Simulation summary

1. H loss from cyclo[CH$_2$CH$_2$CH$_2$CH$_2$CH$_2$CH]* to the surface, giving cyclo[CH$_2$CH$_2$CH$_2$CH$_2$CHCH]* + H*, on Ir(211): r2SCAN+rVV10//rev-vdW-DF2 (remark: the same calculation in rev-vdW-DF2 missed its lab check) transition-state energy relative to the adsorbed reactant 0.18 eV
2. SiH$_2$F* → SiH$_2$* + F* on Mo(111): RPBE//rev-vdW-DF2 transition-state energy relative to the adsorbed reactant 0.35 eV